DFT results

## Cr5As4 (I4/m, #87)
DFT-r2SCAN results
elastic constant C16: 9.6 GPa

## BaCaZn (I4mm, #107)
DFT-r2SCAN results
ΔEf: -0.1 eV/atom

## BaZrSi2O7 (C2)
DFT-r2SCAN results
n-type DOS effective mass: 3.1 m₀
effective conduction band density of states (300 K): 1.4e+20 per cm³
energy separation to the next conduction band: 0.19 eV
effective hole mass: 3.4 m₀
valence band DOS mass: 7.7 m₀
effective density of states for holes at T = 300 K: 5.3e+20 per cm³

## SrAu2GaGe (P4/nmm, #129)
DFT-r2SCAN results
absorptive part of the interband relative permittivity at 3 eV: 8.1
absorptive part of the interband relative permittivity at 5 eV: 6.3